| crystal | system | method | remark | longest Ir-C bond length within the adsorbate [Å] | longest C-C bond length within the adsorbate [Å] |
|---|---|---|---|---|---|
| Ir(MeCp)(cod) adsorbed on Ir(111) precovered with 3.7 NH per nm² | 1.61 nm² cell, cod: 1,5-cyclooctadiene | rev-vdW-DF2 | the layer has a lower arrangement that the search missed; the search may have missed a lower arrangement of the layer | 2.29 | 1.54 |